Computed values

GaAs, (V_Ga + H_i) complex, charge 0, spin 1, about Cs symmetry, nucleus: As with 3 Ga at 2.44 to 2.46 Å, with the most spin, mean of 2 alike by HSE06 hybrid DFT (remark: the ground state is unsure; the isotropic part lacks core polarization; in a test radical the isotropic part was over 25% off the all-electron value) => ⁷⁵As hyperfine principal component A_1 (ordered by increasing magnitude) 80.4 MHz, ⁷⁵As A-tensor principal value (second largest in magnitude) 84.5 MHz, ⁷⁵As principal hyperfine coupling constant of largest magnitude 307 MHz